First-principles data

Calculations on a Br atom (in Br3Hf; bonded to Hf, and to Hf of the surface; one of 2 alike) of reacted HfBr4 (split into Br3Hf (on Hf and O) and Br (on Hf)) on hydroxylated monoclinic HfO2(-111), with 2.3 terminal OH and 2.3 bridging OH per nm² (coverage 0.76 per nm²) with r2SCAN ΔSCF on r2SCAN+rVV10 geometries (remark: its lab check passed, but had no case like this; other products may be lower) yield a core-level Br 3d5/2 binding energy (from the vacuum level of the adsorbate-free surface, calibrated to one measured line) of 74.19 eV.
Calculations on the Sn–Cs pair (neutral atoms, isolated) (head-on approach along the lowest potential curve found, at the stated c.m. energy) with scalar-relativistic r2SCAN (remark: not checked against measurements) yield a distance of closest approach (at 1000 eV) of 0.743 Å and a distance of closest approach (at 3000 eV) of 0.534 Å.